Calculations on the cubic WCr2(210) surface (Fd-3m) (no spin) with r²SCAN yield a work function of 4.3 eV.